Computed values

Task: estimate the r2SCAN result for the recoil ejection of CH from the surface of diamond(111), with one H on each top C atom (whole CH group kicked along the outward surface normal, 3 C–C bonds to the surface, group's C atom 1.10 Å below the topmost atom, 0.88 nm² cell, 0 K).
Answer: mean length of its C-C bonds to the surface (before the kick) 1.53 Å, C-H bond length within the group (before the kick) 1.10 Å and net Bader charge on the group before the kick -0.02 e